Computed values

PuCl3 (space group P63/m); GGA-PBEsol; formation enthalpy -2.0 eV atom⁻¹ [experiment: formation enthalpy = -229.8 kcal/mol, or -2.491 eV/atom (298 K)]
NiV<sub>6</sub>P (space group P3, #143); HSE (remark: doubtful: it includes the strain energy of another functional's geometry); formation enthalpy -0.4 eV atom⁻¹
RhCuI<sub>6</sub> (space group C2/m, #12); r²SCAN+D3(BJ); formation enthalpy -0.4 eV atom⁻¹
B<sub>7</sub>N<sub>3</sub>P<sub>3</sub>As (space group Imm2, #44); SOGGA (remark: doubtful: it includes the strain energy of another functional's geometry); formation enthalpy -0.3 eV atom⁻¹
Pd<sub>2</sub>ZrBaSb<sub>2</sub> (space group P-3m1, #164); r²SCAN; formation enthalpy -1.0 eV atom⁻¹
Cu<sub>7</sub>Ni<sub>2</sub> (space group Immm, #71); r²SCAN; formation enthalpy 0.0 eV atom⁻¹
FeLuSi (space group Cmcm, #63); r²SCAN (remark: doubtful: it relaxed to a cell whose proportions differ from the given one's by over 8%); formation enthalpy -0.5 eV atom⁻¹
Zn<sub>4</sub>GeSb<sub>3</sub> (space group Pm-3m, #221); HSE; formation enthalpy 0.2 eV atom⁻¹